Task: estimate the DFT (LDA) result for VAlO₃ (P2₁/m) (remark: not the ground state).
Answer: net spin moment 0.40 μ_B/atom

Task: estimate the DFT-PBEsol result for the (1 0 0) face of CsGdTe₄ (P4/nbm) (6.8 Å film).
Answer: net spin moment 1.17 μ_B/atom

Q: What does DFT-PBEsol give for La2FeSnO6 (R-3) (remark: not the ground state)?
A: The net spin moment is 0.40 μ_B/atom.

Q: What does DFT-r2SCAN give for the (110) surface of Ni8Cu (I4/mmm) (10.4 Å film)?
A: The net spin moment is 0.65 μ_B/atom.

Q: What does DFT-HSE06 give for NpAsTe (P4/nmm)?
A: The net spin moment is 1.14 μ_B/atom.

Q: What does r2SCAN+rVV10 give for CoCu₅Al (R3m)?
A: The net spin moment is 0.27 μ_B/atom.

Q: What does HISS give for a slab cut parallel to the (101̄0) plane of RuCoCu (about 9 Å thick, with Ni for the outermost Cu)?
A: The net spin moment is 1.22 μ_B/atom.

Q: What does DFT-HSE06 give for MnPd₄Cu₂Ni₂ (Imm2)?
A: The net spin moment is 0.73 μ_B/atom.

Task: estimate the DFT-r2SCAN result for the (11-20) surface of PdNiCu2 (R-3m) (3.9 Å film).
Answer: net spin moment 0.18 μ_B/atom

Task: estimate the DFT (LDA) result for the (110) surface of NbVFe2 (P4/mmm) (5.9 Å film) (remark: doubtful).
Answer: net spin moment 0.30 μ_B/atom

Q: What does DFT-HSE06 give for Fe2Pt4Ni3 (C2/m)?
A: The net spin moment is 1.23 μ_B/atom.

Task: estimate the DFT-PBEsol result for the (0 1 0) face of V₅Mn₆Si (Cmmm) (12.0 Å film) (remark: doubtful).
Answer: net spin moment 0.13 μ_B/atom

Task: estimate the PBEsol+U result for PuSF (P4/nmm).
Answer: net spin moment 1.67 μ_B/atom

Q: What does MS1 give for Pt₂Ni₃ (Pm)?
A: The net spin moment is 0.68 μ_B/atom.

Q: What does DFT-PBEsol give for Ti6Zn7 (R-3m)?
A: The net spin moment is 0.22 μ_B/atom.

Task: estimate the DFT-r2SCAN result for the (1 0 0) face of double perovskite Sr₂CuOsO₆ (10.7 Å film) (remark: doubtful).
Answer: net spin moment 0.20 μ_B/atom